Computed values

[HISS] an O dangling bond (backed by one Si) with added H near the interface of SiO2 on Si0.5Ge0.5(001) strained to Si, 5.5 Å into the amorphous SiO2 from interface 1 (remark: one site in one model; a lower structure may be missing; the same calculation in HSE06 missed its lab check): E_pass (vs. H2 molecules, E_F at Si0.5Ge0.5 midgap, exothermic if negative) = -2.29 eV
[r2SCAN meta-GGA] Zn-site W with added H close to the a-Al2O3/a-InGaZn4O7 interface, 2.7 Å into the a-InGaZn4O7 from interface 1 (remark: one site in one model; includes a wider rearrangement of the stack; an unsure charge correction; not checked against measurements): E_reaction (passivation, H2 reservoir) at E_F = E_midgap of amorphous InGaZn4O7, negative for exothermic = -1.25 eV
[r2SCAN meta-GGA] V_O–H pair near the Al2O3/In0.5Ga0.5As(001) heterointerface, cation-terminated substrate, 0.1 Å beneath interface 1 in In0.5Ga0.5As, upper cation-terminated (001) In0.5Ga0.5As–Al2O3 interface (remark: one site in one model; the passivant doesn't stay bonded at the defect; not checked against measurements): E_pass (vs. H2 molecules, E_F at In0.5Ga0.5As midgap, exothermic if negative) = -0.02 eV
[HISS] O-site N with added H close to the a-SiO2/a-InGaZnO4 interface, 3.0 Å into the a-InGaZnO4 from interface 1 (remark: one site in one model; includes a wider rearrangement of the stack; an unsure charge correction; the passivant doesn't stay bonded at the defect; not checked against measurements): E_reaction (passivation, H2 reservoir) at E_F = E_midgap of amorphous InGaZnO4, negative for exothermic = -2.14 eV
[HISS] indium dangling bond with two P neighbours and one O neighbour plus an added H atom, near a HfO2/InP(001) (In-terminated) interface, 1.0 Å from interface 2 on the InP side, bottom cation-terminated InP(001) surface in contact with HfO2 (remark: one site in one model; a lower structure may be missing; not checked against measurements): E_pass (vs. H2 molecules, E_F at InP midgap, exothermic if negative) = 1.05 eV
[HISS] O on N's site with added H near the interface of Si3N4 on the polar faces of GaN, Si3N4/GaN interface 1, gallium-polar (0001) orientation of the GaN, 1.4 Å into the GaN (remark: one site in one model; its depth differs with its charge; not checked against measurements): E_pass (vs. H2 molecules, E_F at GaN midgap, exothermic if negative) = -0.58 eV
[r2SCAN meta-GGA] an N dangling bond (backed by two Ga and one Al) with added H near the interface of Si3N4 on the polar faces of Al0.25Ga0.75N, 1.1 Å into the Al0.25Ga0.75N from interface 2, the N face, (000-1), of Al0.25Ga0.75N against Si3N4 (remark: one site in one model; a lower structure may be missing; not checked against measurements): E_pass (vs. H2 molecules, E_F at Al0.25Ga0.75N midgap, exothermic if negative) = -2.04 eV
[HSE06 hybrid DFT] N occupying a lattice site of Si with additional H near the interface between a film of Si3N4 and its Si(001) substrate, 9.0 Å deep in Si, measured from interface 2 (remark: one site in one model; the passivant doesn't stay bonded at the defect; not checked against measurements): passivation energy relative to H2 molecules (negative if exothermic) with the Fermi level at Si midgap = -0.73 eV
[HISS] P on Si's site with added H near the interface of SiO2 on the polar faces of 4H-SiC, 5.8 Å into the 4H-SiC from interface 1, the Si face, (0001), of 4H-SiC against SiO2 (remark: one site in one model; the passivant doesn't stay bonded at the defect; not checked against measurements): passivation energy (negative if exothermic) relative to molecular H2, for E_F at the 4H-SiC mid-gap = 2.33 eV
[HSE06 hybrid DFT] O vacancy decorated with 2 H atoms near the amorphous HfO2/amorphous InGa3Zn2O8 interface, 0.7 Å into the a-InGa3Zn2O8 from interface 1 (remark: one site in one model; a nearby site is lower; a lower state of another sort isn't counted; a lower structure may be missing; the passivant doesn't stay bonded at the defect; includes a wider rearrangement of the stack; not checked against measurements): E_reaction (passivation, H2 reservoir) at E_F = E_midgap of amorphous InGa3Zn2O8, negative for exothermic = -3.98 eV
[HSE06 hybrid DFT] SiO2 on Si(001) (model 2), Si dangling bond (backed by three Si, a centre of the Pb family) with added H near the interface, 1.3 Å into the Si from interface 2 (remark: one site in one model; a lower structure may be missing; this method missed its lab check): passivation energy relative to H2 molecules (negative if exothermic) with the Fermi level at Si midgap = -1.13 eV